Task: estimate the LDA on r2SCAN+rVV10 geometries result for (111)-oriented polar orthorhombic Hf0.5Zr0.5O2 (space group Pca2_1) between short-circuited (0001)-oriented ruthenium electrodes (6 cation planes thick, ordered alloy, hcp Ru strained to fit the film, abrupt single-domain model, polarization counted from cubic fluorite, with Si in place of all the outermost cations at its top interface) (remark: not checked against measurements; such voltages were far off in lab checks, mostly with the wrong sign).
Answer: built-in voltage Vbi (top minus bottom electron barrier, D = 0) 0.04 V